Calculated properties

## ZrFe4Si2 [P42/mnm], (100) surface, 3.4 Å film
DFT (PBEsol) results
density of states within about 0.2 eV of the Fermi level: 0.760 states/eV per atom
spin polarisation near the Fermi level: -25.50 %
largest spin moment on one atom: 2.484 μB

## Sc2PdAg [Fm-3m]
PET-OMAD-S (machine-learned potential) results
lowest optical phonon at the zone centre (negative if imaginary): 73.74 cm⁻¹

## Y5Co2Cu [Fmmm], neutral B interstitial, 32-atom cell
DFT (r2SCAN) results
density of states within about 0.4 eV of the Fermi level: 0.937 states/eV per atom

## hexagonal K₂HfH₆ [P6̄2m, no. 189], K-site Rb, 1/12 substitution
r2SCAN+rVV10 results
calculated widest gap near the Fermi level: 4.170 eV
calculated gap between filled and empty levels: 4.170 eV

## Y3Zn2Ga [P-3m1]
DFT (r2SCAN) results
volume: 22.7 Å³ per atom

## (10-10)-oriented ZrCrGe surface [P-62m], 17.5 Å film
DFT (r2SCAN) results
density of states within about 0.2 eV of the Fermi level: 0.535 states/eV per atom
spin polarisation near the Fermi level: -11.54 %
largest spin moment on one atom: 3.303 μB

## (100)-oriented LaIrAuAl5 surface [Imm2], 10.3 Å film
mTASK results
density of states within about 0.2 eV of the Fermi level: 0.363 states/eV per atom

## Ag2HgSnSSe3 [Cm], Cd_Hg defect, 1 in 4
hybrid DFT (HSE06) results
remark: doubtful: it includes the strain energy of another functional's geometry
substitution energy: -0.93 eV

## Fe6SiGe2 [P-62m], (10-10) surface, 16.7 Å film
DFT (PBEsol) results
surface energy: 2.08 J/m²

## Sc5ZrSb6 [C2/m], Va_Sc× defect (site 2 of 3), 48-atom cell
hybrid DFT (HSE06) results
density of states within about 0.4 eV of the Fermi level: 0.167 states/eV per atom

## (101)-oriented ordered Ta2Ge0.5Si0.5 surface [P4/mcc], 7.9 Å film
BEEF-vdW results
remark: doubtful: it includes the strain energy of another functional's geometry
surface energy: 2.47 J/m²

## ordered Ba0.5Sr0.5BF5 [Imm2]
hybrid DFT (HSE06) results
density: 3.862 g/cm³
mean distance to the nearest neighbour: 1.721 Å
lattice constant a: 4.792 Å
lattice constant b: 10.42 Å
lattice constant c: 7.517 Å
mean distance from Ba to its 13 nearest neighbours: 2.908 Å

## PbGe4 [Imm2]
DFT (r2SCAN) results
density of states within about 0.4 eV of the Fermi level: 0.085 states/eV per atom

## ordered In0.875Ga0.125As0.875Sb0.125 [Cm], Zn_In defect (site 1 of 5), 1 in 14
DFT (r2SCAN) results
substitution energy: 0.61 eV

## (110)-oriented Ba3Pd2Zn4 surface [C2/m], 8.3 Å film
DFT (PBEsol) results
work function: 2.89 eV

## ZrCuGeAs [P4/nmm], Ni_Cu defect, 1 in 8
hybrid DFT (HSE06) results
density of states within about 0.4 eV of the Fermi level: 0.159 states/eV per atom